DFT results

DFT (r2SCAN) gives a hydroxyl's H at interstitial H (charge -1; with two electrons trapped on metals) in amorphous InGaZnO4 of low density (5.53 g/cm³) (remark: such values missed their lab check, which had only other elements; a learned potential made the glass; some sites may ionize in a larger cell; some sites aren't minima in HSE06; most sites include a lasting rearrangement of the glass; most sites are probably less stable than at charge +1) a ²H C_Q magnitude (mean of 32 sites) of 0.248 MHz, a minimum magnitude of the ²H quadrupolar coupling constant C_Q over 32 sites of 0.149 MHz, a largest ²H NMR quadrupolar coupling magnitude C_Q in a set of 32 sites of 0.308 MHz, a ²H NQCC (C_Q) magnitude scatter (1σ, N = 32 sites) of 0.044 MHz, an unsigned quadrupolar coupling C_Q of the ²H nucleus, average of the 5 sites where its oxygen atom has bonds to 1 Ga and 1 Zn of 0.268 MHz and a size of the quadrupole coupling C_Q of ²H (mean over the 3 sites where its O is bonded to 2 In) of 0.267 MHz.
ωB97M-V//ωB97X-D3(BJ) gives the gas-phase dissociative electron attachment e⁻ + GaH2(NHtBu) → GaH(NHtBu) + H⁻ (remark: not checked against measurements) a minimum energy thermochemically required for the reaction at 0 K of 2.70 eV.
DLPNO-CCSD(T)/CBS//B3LYP-D4 plus ωB97M-V/SMD solvation gives the aqueous cleavage of the Si-C bond of Si(OH)3-CH2Cl (a cluster model of a low-k film, as made or after a plasma) by HF2⁻ (extra explicit waters: 3, etchant: 1 M, mechanism: associative) (remark: this method missed its lab check) a Gibbs free energy barrier at 25 °C (largest rise from the reactants or any preceding minimum) of 130.4 kJ mol⁻¹ and a lg(k/s⁻¹) per bond from Eyring theory at 25 °C and c(etchant) = 1 mol/L of -10.1.
r²SCAN+rVV10 predicts that an Ru_4 cluster adsorbed on the α-cristobalite SiO2(101) surface at a coverage of 4.9 single silanols/nm² (most favorable stacked or standing-up configuration) has a shortest Ru-Ru internuclear distance in the cluster of 2.20 Å, a closest contact with a surface O atom of 2.24 Å, a Q_Bader of the cluster of 0.13 e, a total Hirshfeld spin moment of the cluster of 0.0 μ_B and an E_adh (vs. isolated cluster at its as-adsorbed geometry, positive if bound) of 1.98 eV.
CCSD(T)//ωB97X-D3(BJ) gives Cl atom loss from gaseous TaCl2Br2 to form TaClBr2 (remark: not checked against measurements; a ground state's spin is unsure) a ΔE_diss(0 K) of 4.41 eV.
RPBE predicts that diffusion of the Sc self-interstitial along the Σ5 (310)[001] symmetric tilt grain boundary in L12 Al3Sc (remark: not checked against measurements; the defect's lowest form includes an antisite, and might come apart) has an E_seg relative to the same defect in bulk Al3Sc (negative = bound) of -3.10 eV.
HSE06 + one-dimensional multiphonon theory predicts that a S substitutional on N in beta-Si3N4 (at the N site with 3 Si neighbors (average distance 1.73 Å), spin moment 0 μB in the +1 charge state and 1 μB in the 0 charge state) (remark: one charge is never the lowest (negative U); one vibration describes it poorly; such values missed their lab check badly, and real capture can be far faster) has a direct nonradiative multiphonon hole capture cross section at T = 300 K, initial charge state 0 of 3.9e-21 cm², a direct nonradiative multiphonon hole capture cross section at T = 150 K, initial charge state 0 of 1.3e-21 cm², a direct nonradiative multiphonon hole capture cross section at T = 450 K, initial charge state 0 of 1.3e-20 cm², a direct multiphonon hole capture coefficient at 300 K for the defect in charge state 0 of 4.5e-14 cm³/s and an Ea of the hole-capture cross-section σp(T) around 300 K (initial charge state q = 0) of 0.06 eV.
PBEsol on r²SCAN geometries predicts that interstitial Co in amorphous Al2O3 (defect charge +2, EF at mid-gap, mean over cells (lowest-energy site in each)) (remark: not checked against measurements; a learned potential made the glass) has a solution energy with bulk cobalt as the reference state of 2.10 eV and a solution energy relative to a free Co atom of -3.72 eV.
LAK gives Pt3Ge2 (Cmcm, #63) (r2SCAN cell and atomic positions, with b > c > a) an areal ballistic conductance for transport normal to the (111) plane of 0.677 ×10¹⁵ S/m².
RPBE gives an N dangling bond (backed by two Si) near the interface of Si3N4 on the polar faces of GaN (3.3 Å into the amorphous Si3N4 from interface 2, the N face, (000-1), of GaN against Si3N4, total charge 0, reaction: N• + H2 → N-H + H) (remark: one path at one site in one model; the released atom ends up bonded, not free; not checked against measurements) an energy of the initial state with respect to the neutral dangling bond plus free H2 of 0.79 eV and a reaction energy at infinite separation of reactants and products of 0.62 eV.
PBE0-D4//rev-vdW-DF2 gives gaseous Zr2(C6H15NSi)2(NMe2)4 in the saturated vapor over solid Zr2(C6H15NSi)2(NMe2)4 (C6H15NSi has SMILES CC(C)(C)[Si](C)(C)[N-2]) (molecular solid, space group: P21/c, formula units per primitive cell: 2) (remark: the same calculation in rev-vdW-DF2 missed its lab check on differences between like compounds; melting and decomposition are ignored; this method overstates metal-organics' vapor pressures, on average over tenfold; a very soft mode may overstate the entropy and pressure) a molar fraction at a saturation vapour pressure of 1 Torr of 1.
DFT (r2SCAN) gives a periodically ordered alloy containing 1 Ga_In per 8 In lattice sites in InP (F-43m, #216) (F-43m In7GaP8 cell, zero net charge, (111)[11-2] shear deformation with all other strains free to relax) a length of the most stretched In–P bond at 38.5% shear strain of 2.702 Å and a length of the most stretched In–P bond at 42% shear strain of 2.728 Å.
HSE06 (relaxed in HSE06) predicts that interstitial F in a non-crystalline In-Ga-Zn mixed oxide (In:Ga:Zn = 3:2:1 by moles of metal) (EF = E_CBM, μ = ½E(F2)) (remark: a learned potential made the glass; not checked against measurements) has a standard deviation of the site-dependent formation energy for the charge state q = -1 of 0.27 eV.
r²SCAN-D4//ωB97X-D3(BJ) predicts that the gas-phase dissociative ionization e⁻ + SnMe2Br → SnMe2 + Br⁺ + 2 e⁻ (remark: not checked against measurements) has a minimum energy thermochemically required for the reaction at 0 K of 14.49 eV.
r²SCAN+rVV10 predicts that the reaction SiH2CH3* + H* → SiH2* + CH4(g) (elimination from an adsorbed fragment; the group's CH3 leaves with the other site's H) at two bonded surface atoms (Ge-SiH2CH3 and Ge-H) on otherwise hydrogen-terminated Si(110) surface (1.25 nm² supercell) (remark: not checked against measurements) has a reaction energy (to the separated products, at the best site found) of 1.30 eV.
DFT-LDA predicts that wurtzite Al0.75Sc0.25N doped with 16.7% La on the cation sites ((0001) thin film, in-plane biaxial strain +3%, one Al28Sc12La8N48 quasirandom supercell, homogeneous ferroelectric switching along the path through the planar h-BN-like configuration) (remark: the same calculation in r2SCAN+rVV10 missed its lab check; real films switch at far lower fields) has an intrinsic Ec from the steepest slope of the path (forward) of 15.9 MV/cm and a theoretical intrinsic coercivity from the steepest slope of the polarization-reversal path, backward of 18.9 MV/cm.